Cs₂Rb₂OIBr [#107] by evGW0@PBEsol -> calculated E_gap 2.8 eV
Ti₃Cu₄ [#139], -1% (001) biaxial strain by DFT-r2SCAN -> net spin moment 0.1 μB per atom